Simulation summary

monoclinic W2ScCuO8 [C2/c] was studied in r2SCAN, where its copper 3d occupation number per atom equals 9.6, its normalized first moment of the occupied Cu 3d projected density of states about the VBM equals -0.84 eV, its scandium 3d occupation number per atom equals 1.1, its normalized first moment of the occupied Sc 3d projected density of states about the VBM equals -5.62 eV, its tungsten 5d occupation number per atom equals 3.1 and its normalized first moment of the occupied W 5d projected density of states about the VBM equals -6.66 eV.
Within r2SCAN+U, MnGaRhO6 [P42nm] is found to have a rhodium 4d occupation number per atom of 6.7, a normalized first moment of the occupied Rh 4d projected density of states about E_F of -3.91 eV, an oxygen 2p occupation number per atom of 4.8 and a normalized first moment of the occupied O 2p projected density of states about E_F of -3.37 eV.
LaPdAl2 [Cmcm] was studied in r2SCAN, where its aluminum 3p occupation number per atom equals 2.1 and its normalized first moment of the occupied Al 3p projected density of states about E_F equals -2.26 eV.
Within r2SCAN+rVV10, Rb3PaU3S8 [R-3m] is found to have a uranium 5f occupation number per atom of 3.1, a normalized first moment of the occupied U 5f projected density of states about E_F of -0.64 eV, a sulfur 3p occupation number per atom of 4.6 and a normalized first moment of the occupied S 3p projected density of states about E_F of -3.87 eV.
Within r2SCAN+U, monoclinic Ge2V2O7 [C2/c] is found to have a germanium 4s occupation number per atom of 0.5, a normalized first moment of the occupied Ge 4s projected density of states about the VBM of -9.25 eV, a germanium 4p occupation number per atom of 0.9, a normalized first moment of the occupied Ge 4p projected density of states about the VBM of -6.11 eV, a vanadium 3d occupation number per atom of 3.1 and a normalized first moment of the occupied V 3d projected density of states about the VBM of -2.35 eV.
Within r2SCAN, tetragonal Rh6CrW [P4/mmm] is found to have a tungsten 5d occupation number per atom of 4.7, a normalized first moment of the occupied W 5d projected density of states about E_F of -3.52 eV, a chromium 3d occupation number per atom of 4.9, a normalized first moment of the occupied Cr 3d projected density of states about E_F of -2.14 eV, a rhodium 4d occupation number per atom of 8.2 and a normalized first moment of the occupied Rh 4d projected density of states about E_F of -3.15 eV.
Within r2SCAN, PdSbF6 [Fm-3m] is found to have a palladium 4d occupation number per atom of 8.6, a normalized first moment of the occupied Pd 4d projected density of states about E_F of -2.09 eV, an antimony 5s occupation number per atom of 0.9, a normalized first moment of the occupied Sb 5s projected density of states about E_F of -9.50 eV, an antimony 5p occupation number per atom of 0.8 and a normalized first moment of the occupied Sb 5p projected density of states about E_F of -8.29 eV.
triclinic C18H20MnN4O8 [P-1] was studied in r2SCAN+rVV10, where its nitrogen 2p occupation number per atom equals 3.2, its normalized first moment of the occupied N 2p projected density of states about the VBM equals -5.37 eV, its hydrogen 1s occupation number per atom equals 0.6, its normalized first moment of the occupied H 1s projected density of states about the VBM equals -7.47 eV, its manganese 3d occupation number per atom equals 5.2 and its normalized first moment of the occupied Mn 3d projected density of states about the VBM equals -1.79 eV.
orthorhombic IrMgSb [Pnma] was studied in r2SCAN, where its iridium 5d occupation number per atom equals 8.4, its normalized first moment of the occupied Ir 5d projected density of states about E_F equals -2.86 eV, its antimony 5s occupation number per atom equals 1.6, its normalized first moment of the occupied Sb 5s projected density of states about E_F equals -10.52 eV, its antimony 5p occupation number per atom equals 3.6 and its normalized first moment of the occupied Sb 5p projected density of states about E_F equals -4.50 eV.
Within r2SCAN+rVV10, monoclinic GeAsSe [C2/m] is found to have a germanium 4s occupation number per atom of 1.4, a normalized first moment of the occupied Ge 4s projected density of states about the VBM of -9.39 eV, a germanium 4p occupation number per atom of 2.3, an arsenic 4s occupation number per atom of 1.7, a normalized first moment of the occupied As 4s projected density of states about the VBM of -10.49 eV and an arsenic 4p occupation number per atom of 3.3.
Within r2SCAN, ZrTi2Fe9 [R-3m] is found to have a zirconium 4d occupation number per atom of 3.1, a normalized first moment of the occupied Zr 4d projected density of states about E_F of -2.47 eV, a titanium 3d occupation number per atom of 2.9, a normalized first moment of the occupied Ti 3d projected density of states about E_F of -1.93 eV, an iron 3d occupation number per atom of 6.8 and a normalized first moment of the occupied Fe 3d projected density of states about E_F of -2.55 eV.
monoclinic ZnNi3Si5 [C2/c] was studied in r2SCAN, where its nickel 3d occupation number per atom equals 8.9, its normalized first moment of the occupied Ni 3d projected density of states about E_F equals -3.23 eV, its zinc 3d occupation number per atom equals 9.9, its normalized first moment of the occupied Zn 3d projected density of states about E_F equals -7.65 eV, its silicon 3p occupation number per atom equals 2.9 and its normalized first moment of the occupied Si 3p projected density of states about E_F equals -4.66 eV.
Within r2SCAN, hexagonal ZnBa2Ge3 [P63/mmc] is found to have a germanium 4p occupation number per atom of 3.5 and a normalized first moment of the occupied Ge 4p projected density of states about E_F of -2.47 eV.
Within r2SCAN+rVV10, NbP2NCl12 [C2/c] is found to have a niobium 4d occupation number per atom of 3.0, a normalized first moment of the occupied Nb 4d projected density of states about the VBM of -2.71 eV, a phosphorus 3p occupation number per atom of 1.5, a normalized first moment of the occupied P 3p projected density of states about the VBM of -6.30 eV, a nitrogen 2p occupation number per atom of 4.4 and a normalized first moment of the occupied N 2p projected density of states about the VBM of -3.72 eV.
Within r2SCAN, weberite-type TaSm3O7 [C2221] is found to have a samarium 5d occupation number per atom of 1.2, a normalized first moment of the occupied Sm 5d projected density of states about the VBM of -2.38 eV, a tantalum 5d occupation number per atom of 2.3, a normalized first moment of the occupied Ta 5d projected density of states about the VBM of -3.84 eV, an oxygen 2p occupation number per atom of 4.9 and a normalized first moment of the occupied O 2p projected density of states about the VBM of -2.00 eV.
Within r2SCAN+rVV10, monoclinic C16H8Ag2F6N2O4 [C2/c] is found to have a nitrogen 2p occupation number per atom of 3.5, a normalized first moment of the occupied N 2p projected density of states about the VBM of -5.14 eV, a hydrogen 1s occupation number per atom of 0.7, a normalized first moment of the occupied H 1s projected density of states about the VBM of -5.99 eV, a fluorine 2p occupation number per atom of 5.1 and a normalized first moment of the occupied F 2p projected density of states about the VBM of -6.33 eV.
Within r2SCAN, monoclinic IrSrF5 [C2/c] is found to have an iridium 5d occupation number per atom of 6.9, a normalized first moment of the occupied Ir 5d projected density of states about the VBM of -2.07 eV, a fluorine 2p occupation number per atom of 5.6 and a normalized first moment of the occupied F 2p projected density of states about the VBM of -5.24 eV.
Within r2SCAN, tetragonal Sc4AsS4 [I4/m] is found to have a scandium 3d occupation number per atom of 1.8, an arsenic 4s occupation number per atom of 1.6, a normalized first moment of the occupied As 4s projected density of states about E_F of -10.65 eV, an arsenic 4p occupation number per atom of 4.0, a normalized first moment of the occupied As 4p projected density of states about E_F of -2.25 eV and a sulfur 3p occupation number per atom of 4.8.
Within r2SCAN, monoclinic Ta4Ti2C3P3 [C2/c] is found to have a titanium 3d occupation number per atom of 2.9, a normalized first moment of the occupied Ti 3d projected density of states about E_F of -3.22 eV, a tantalum 5d occupation number per atom of 3.9, a carbon 2p occupation number per atom of 3.3, a normalized first moment of the occupied C 2p projected density of states about E_F of -4.72 eV and a phosphorus 3p occupation number per atom of 3.7.
Within r2SCAN, tetragonal Ga2Rh4FeMn [P4/mmm] is found to have a manganese 3d occupation number per atom of 5.5, a normalized first moment of the occupied Mn 3d projected density of states about E_F of -2.69 eV, an iron 3d occupation number per atom of 6.4, a normalized first moment of the occupied Fe 3d projected density of states about E_F of -3.94 eV, a rhodium 4d occupation number per atom of 8.4 and a normalized first moment of the occupied Rh 4d projected density of states about E_F of -2.86 eV.
tetragonal AlZn7La2 [P-4m2] was studied in r2SCAN, where its lanthanum 5d occupation number per atom equals 2.8, its normalized first moment of the occupied La 5d projected density of states about E_F equals -1.82 eV, its lanthanum 4f occupation number per atom equals 0.2, its normalized first moment of the occupied La 4f projected density of states about E_F equals -1.39 eV, its zinc 3d occupation number per atom equals 10 and its normalized first moment of the occupied Zn 3d projected density of states about E_F equals -7.26 eV.
tetragonal IrNiFe2 [I4/mmm] was studied in r2SCAN, where its iron 3d occupation number per atom equals 6.5, its normalized first moment of the occupied Fe 3d projected density of states about E_F equals -3.60 eV, its nickel 3d occupation number per atom equals 8.8, its normalized first moment of the occupied Ni 3d projected density of states about E_F equals -2.08 eV, its iridium 5d occupation number per atom equals 8.1 and its normalized first moment of the occupied Ir 5d projected density of states about E_F equals -3.58 eV.
monoclinic Al23Ni6La4 [C2/m] was studied in r2SCAN, where its aluminum 3p occupation number per atom equals 2.1 and its normalized first moment of the occupied Al 3p projected density of states about E_F equals -3.67 eV.
cubic GaCuRh2 [Fm-3m] was studied in r2SCAN, where its rhodium 4d occupation number per atom equals 8.4, its normalized first moment of the occupied Rh 4d projected density of states about E_F equals -2.31 eV, its copper 3d occupation number per atom equals 9.7, its normalized first moment of the occupied Cu 3d projected density of states about E_F equals -2.44 eV, its gallium 4s occupation number per atom equals 1.2 and its normalized first moment of the occupied Ga 4s projected density of states about E_F equals -7.07 eV.